DFT results

* isolated neutral O–Ag diatomic system, lowest-energy state found, zero impact parameter, as a function of c.m. collision energy: scalar-relativistic ωB97M-V (remark: not checked against measurements) internuclear separation at closest approach for E = 1 eV 1.542 Å, internuclear separation at closest approach for E = 3 eV 1.458 Å, internuclear separation at closest approach for E = 10 eV 1.296 Å, internuclear separation at closest approach for E = 30 eV 1.102 Å, internuclear separation at closest approach for E = 100 eV 0.862 Å, internuclear separation at closest approach for E = 300 eV 0.655 Å
* pair of neutral Bi atoms in vacuum, lowest-energy state found, zero impact parameter, as a function of c.m. collision energy: scalar-relativistic Hartree-Fock (remark: not checked against measurements; lacks spin-orbit coupling, which matters here) internuclear separation at closest approach for E = 1 eV 2.398 Å, internuclear separation at closest approach for E = 3 eV 2.208 Å, internuclear separation at closest approach for E = 10 eV 1.944 Å, internuclear separation at closest approach for E = 30 eV 1.673 Å, internuclear separation at closest approach for E = 100 eV 1.368 Å, internuclear separation at closest approach for E = 300 eV 1.106 Å
* isolated neutral P–Zr diatomic system, lowest-energy state found, zero impact parameter, as a function of c.m. collision energy: scalar-relativistic r²SCAN (remark: not checked against measurements; r2SCAN's free Zr atom has a configuration that isn't the lowest in CCSD(T)) internuclear separation at closest approach for E = 1 eV 1.725 Å, internuclear separation at closest approach for E = 3 eV 1.663 Å, internuclear separation at closest approach for E = 10 eV 1.513 Å, internuclear separation at closest approach for E = 30 eV 1.296 Å, internuclear separation at closest approach for E = 100 eV 1.029 Å
* an isolated pair of neutral Co and Ru atoms, lowest electronic state found, head-on collision, by centre-of-mass energy: scalar-relativistic ωB97M-V (remark: not checked against measurements) internuclear separation at closest approach for E = 1000 eV 0.601 Å, internuclear separation at closest approach for E = 3000 eV 0.4252 Å
* an isolated pair of neutral Cd and Ba atoms, lowest electronic state found, head-on collision, by centre-of-mass energy: scalar-relativistic MP2 (remark: not checked against measurements; less sure, as one determinant describes the pair poorly) internuclear separation at closest approach for E = 3000 eV 0.530 Å
* isolated neutral Ca–W diatomic system, lowest-energy state found, zero impact parameter, as a function of c.m. collision energy: scalar-relativistic Hartree-Fock (remark: not checked against measurements) internuclear separation at closest approach for E = 300 eV 0.848 Å, internuclear separation at closest approach for E = 1000 eV 0.613 Å, internuclear separation at closest approach for E = 3000 eV 0.4353 Å
* isolated neutral Re–Pb diatomic system, lowest-energy state found, zero impact parameter, as a function of c.m. collision energy: scalar-relativistic PBE0 (remark: not checked against measurements) internuclear separation at closest approach for E = 300 eV 1.038 Å, internuclear separation at closest approach for E = 1000 eV 0.789 Å, internuclear separation at closest approach for E = 3000 eV 0.594 Å
* isolated neutral Te–I diatomic system, lowest-energy state found, zero impact parameter, as a function of c.m. collision energy: scalar-relativistic MP2 (remark: not checked against measurements) internuclear separation at closest approach for E = 1 eV 2.131 Å, internuclear separation at closest approach for E = 3 eV 2.039 Å, internuclear separation at closest approach for E = 10 eV 1.852 Å, internuclear separation at closest approach for E = 30 eV 1.609 Å, internuclear separation at closest approach for E = 100 eV 1.294 Å, internuclear separation at closest approach for E = 300 eV 1.019 Å
* isolated neutral Tc–Pt diatomic system, lowest-energy state found, zero impact parameter, as a function of c.m. collision energy: scalar-relativistic CCSD(T) (remark: not checked against measurements; lacks spin-orbit coupling, which matters here; less sure, as one determinant describes the pair poorly) internuclear separation at closest approach for E = 1 eV 1.836 Å, internuclear separation at closest approach for E = 100 eV 1.185 Å
* isolated neutral Co–Ir diatomic system, lowest-energy state found, zero impact parameter, as a function of c.m. collision energy: scalar-relativistic MP2 (remark: not checked against measurements; lacks spin-orbit coupling, which matters here) internuclear separation at closest approach for E = 100 eV 1.063 Å
* isolated neutral He–Ti diatomic system, lowest-energy state found, zero impact parameter, as a function of c.m. collision energy: scalar-relativistic LDA (remark: not checked against measurements) internuclear separation at closest approach for E = 1 eV 1.464 Å, internuclear separation at closest approach for E = 3 eV 1.286 Å, internuclear separation at closest approach for E = 10 eV 1.046 Å, internuclear separation at closest approach for E = 30 eV 0.802 Å, internuclear separation at closest approach for E = 100 eV 0.545 Å, internuclear separation at closest approach for E = 300 eV 0.3657 Å
* isolated neutral In–Re diatomic system, lowest-energy state found, zero impact parameter, as a function of c.m. collision energy: scalar-relativistic Hartree-Fock (remark: not checked against measurements) internuclear separation at closest approach for E = 300 eV 0.987 Å, internuclear separation at closest approach for E = 1000 eV 0.742 Å, internuclear separation at closest approach for E = 3000 eV 0.546 Å
* isolated neutral Ga–Mo diatomic system, lowest-energy state found, zero impact parameter, as a function of c.m. collision energy: scalar-relativistic ωB97M-V (remark: not checked against measurements) internuclear separation at closest approach for E = 1 eV 2.010 Å, internuclear separation at closest approach for E = 3 eV 1.842 Å, internuclear separation at closest approach for E = 10 eV 1.604 Å, internuclear separation at closest approach for E = 30 eV 1.362 Å, internuclear separation at closest approach for E = 100 eV 1.081 Å, internuclear separation at closest approach for E = 300 eV 0.836 Å
* isolated neutral B–Lu diatomic system, lowest-energy state found, zero impact parameter, as a function of c.m. collision energy: scalar-relativistic Hartree-Fock (remark: not checked against measurements) internuclear separation at closest approach for E = 1 eV 1.756 Å, internuclear separation at closest approach for E = 3 eV 1.627 Å, internuclear separation at closest approach for E = 10 eV 1.347 Å, internuclear separation at closest approach for E = 30 eV 1.071 Å, internuclear separation at closest approach for E = 100 eV 0.823 Å, internuclear separation at closest approach for E = 300 eV 0.608 Å
* an isolated pair of neutral Ga and Pb atoms, lowest electronic state found, head-on collision, by centre-of-mass energy: scalar-relativistic ωB97M-V (remark: not checked against measurements; lacks spin-orbit coupling, which matters here) internuclear separation at closest approach for E = 1 eV 2.037 Å, internuclear separation at closest approach for E = 3 eV 1.905 Å, internuclear separation at closest approach for E = 10 eV 1.677 Å, internuclear separation at closest approach for E = 30 eV 1.435 Å, internuclear separation at closest approach for E = 100 eV 1.164 Å
* isolated neutral F–Nb diatomic system, lowest-energy state found, zero impact parameter, as a function of c.m. collision energy: scalar-relativistic Hartree-Fock (remark: not checked against measurements) internuclear separation at closest approach for E = 1 eV 1.462 Å, internuclear separation at closest approach for E = 3 eV 1.405 Å, internuclear separation at closest approach for E = 10 eV 1.273 Å, internuclear separation at closest approach for E = 30 eV 1.088 Å, internuclear separation at closest approach for E = 100 eV 0.857 Å, internuclear separation at closest approach for E = 300 eV 0.661 Å
* isolated neutral C–Rb diatomic system, lowest-energy state found, zero impact parameter, as a function of c.m. collision energy: scalar-relativistic Hartree-Fock (remark: not checked against measurements) internuclear separation at closest approach for E = 1 eV 1.971 Å, internuclear separation at closest approach for E = 3 eV 1.796 Å, internuclear separation at closest approach for E = 10 eV 1.400 Å, internuclear separation at closest approach for E = 30 eV 1.107 Å, internuclear separation at closest approach for E = 100 eV 0.840 Å, internuclear separation at closest approach for E = 300 eV 0.601 Å
* an isolated pair of neutral Y atoms, lowest electronic state found, head-on collision, by centre-of-mass energy: scalar-relativistic r²SCAN (remark: not checked against measurements) internuclear separation at closest approach for E = 1 eV 2.098 Å, internuclear separation at closest approach for E = 3 eV 1.955 Å, internuclear separation at closest approach for E = 10 eV 1.726 Å, internuclear separation at closest approach for E = 30 eV 1.470 Å, internuclear separation at closest approach for E = 100 eV 1.175 Å, internuclear separation at closest approach for E = 300 eV 0.909 Å
* isolated neutral Be–V diatomic system, lowest-energy state found, zero impact parameter, as a function of c.m. collision energy: scalar-relativistic ωB97M-V (remark: not checked against measurements) internuclear separation at closest approach for E = 1 eV 1.734 Å, internuclear separation at closest approach for E = 3 eV 1.503 Å, internuclear separation at closest approach for E = 10 eV 1.145 Å, internuclear separation at closest approach for E = 30 eV 0.902 Å, internuclear separation at closest approach for E = 100 eV 0.672 Å, internuclear separation at closest approach for E = 300 eV 0.4608 Å
* isolated neutral Mn–Co diatomic system, lowest-energy state found, zero impact parameter, as a function of c.m. collision energy: scalar-relativistic ωB97M-V (remark: not checked against measurements) internuclear separation at closest approach for E = 1 eV 1.916 Å, internuclear separation at closest approach for E = 3 eV 1.665 Å, internuclear separation at closest approach for E = 10 eV 1.367 Å, internuclear separation at closest approach for E = 30 eV 1.131 Å, internuclear separation at closest approach for E = 100 eV 0.906 Å, internuclear separation at closest approach for E = 300 eV 0.704 Å
* an isolated pair of neutral Ti and As atoms, lowest electronic state found, head-on collision, by centre-of-mass energy: scalar-relativistic r²SCAN (remark: not checked against measurements) internuclear separation at closest approach for E = 300 eV 0.770 Å, internuclear separation at closest approach for E = 1000 eV 0.535 Å, internuclear separation at closest approach for E = 3000 eV 0.3734 Å
* isolated neutral Te–Tl diatomic system, lowest-energy state found, zero impact parameter, as a function of c.m. collision energy: scalar-relativistic ωB97M-V (remark: not checked against measurements; lacks spin-orbit coupling, which matters here) internuclear separation at closest approach for E = 1 eV 2.093 Å, internuclear separation at closest approach for E = 3 eV 1.996 Å, internuclear separation at closest approach for E = 10 eV 1.808 Å, internuclear separation at closest approach for E = 30 eV 1.574 Å, internuclear separation at closest approach for E = 100 eV 1.293 Å
* isolated neutral Cr–Sb diatomic system, lowest-energy state found, zero impact parameter, as a function of c.m. collision energy: scalar-relativistic r²SCAN (remark: not checked against measurements) internuclear separation at closest approach for E = 1 eV 1.972 Å, internuclear separation at closest approach for E = 3 eV 1.861 Å, internuclear separation at closest approach for E = 10 eV 1.657 Å, internuclear separation at closest approach for E = 30 eV 1.409 Å, internuclear separation at closest approach for E = 100 eV 1.124 Å, internuclear separation at closest approach for E = 300 eV 0.857 Å
* an isolated pair of neutral Al and Sn atoms, lowest electronic state found, head-on collision, by centre-of-mass energy: scalar-relativistic PBE0 (remark: not checked against measurements; the basis may hold a barely bound electron too tightly) internuclear separation at closest approach for E = 3000 eV 0.3624 Å
* isolated neutral Ga–Se diatomic system, lowest-energy state found, zero impact parameter, as a function of c.m. collision energy: scalar-relativistic CCSD(T) (remark: not checked against measurements) internuclear separation at closest approach for E = 1 eV 1.694 Å, internuclear separation at closest approach for E = 3 eV 1.627 Å, internuclear separation at closest approach for E = 10 eV 1.477 Å, internuclear separation at closest approach for E = 30 eV 1.273 Å, internuclear separation at closest approach for E = 100 eV 1.016 Å, internuclear separation at closest approach for E = 300 eV 0.802 Å
* an isolated pair of neutral As atoms, lowest electronic state found, head-on collision, by centre-of-mass energy: scalar-relativistic Hartree-Fock (remark: not checked against measurements) internuclear separation at closest approach for E = 1000 eV 0.596 Å, internuclear separation at closest approach for E = 3000 eV 0.4147 Å
* isolated neutral N–Lu diatomic system, lowest-energy state found, zero impact parameter, as a function of c.m. collision energy: scalar-relativistic Hartree-Fock (remark: not checked against measurements) internuclear separation at closest approach for E = 1 eV 1.561 Å, internuclear separation at closest approach for E = 3 eV 1.468 Å, internuclear separation at closest approach for E = 10 eV 1.279 Å, internuclear separation at closest approach for E = 30 eV 1.071 Å, internuclear separation at closest approach for E = 100 eV 0.850 Å, internuclear separation at closest approach for E = 300 eV 0.655 Å
* isolated neutral Na–Hg diatomic system, lowest-energy state found, zero impact parameter, as a function of c.m. collision energy: scalar-relativistic r²SCAN (remark: not checked against measurements) internuclear separation at closest approach for E = 1000 eV 0.548 Å, internuclear separation at closest approach for E = 3000 eV 0.3764 Å
* isolated neutral Al–Si diatomic system, lowest-energy state found, zero impact parameter, as a function of c.m. collision energy: scalar-relativistic Hartree-Fock (remark: not checked against measurements) internuclear separation at closest approach for E = 1 eV 1.861 Å, internuclear separation at closest approach for E = 3 eV 1.733 Å, internuclear separation at closest approach for E = 10 eV 1.480 Å, internuclear separation at closest approach for E = 30 eV 1.161 Å, internuclear separation at closest approach for E = 100 eV 0.827 Å, internuclear separation at closest approach for E = 300 eV 0.601 Å
* isolated neutral H–Hg diatomic system, lowest-energy state found, zero impact parameter, as a function of c.m. collision energy: scalar-relativistic r²SCAN (remark: not checked against measurements) internuclear separation at closest approach for E = 1 eV 1.311 Å, internuclear separation at closest approach for E = 3 eV 1.184 Å, internuclear separation at closest approach for E = 10 eV 0.986 Å, internuclear separation at closest approach for E = 30 eV 0.778 Å, internuclear separation at closest approach for E = 100 eV 0.556 Å, internuclear separation at closest approach for E = 300 eV 0.3813 Å
* isolated neutral Ni–Zr diatomic system, lowest-energy state found, zero impact parameter, as a function of c.m. collision energy: scalar-relativistic CCSD(T) (remark: not checked against measurements) internuclear separation at closest approach for E = 3000 eV 0.4187 Å
* isolated neutral Nb–Sn diatomic system, lowest-energy state found, zero impact parameter, as a function of c.m. collision energy: scalar-relativistic PBE0 (remark: not checked against measurements) internuclear separation at closest approach for E = 1 eV 2.056 Å, internuclear separation at closest approach for E = 3 eV 1.951 Å, internuclear separation at closest approach for E = 10 eV 1.755 Å, internuclear separation at closest approach for E = 30 eV 1.507 Å, internuclear separation at closest approach for E = 100 eV 1.211 Å, internuclear separation at closest approach for E = 300 eV 0.944 Å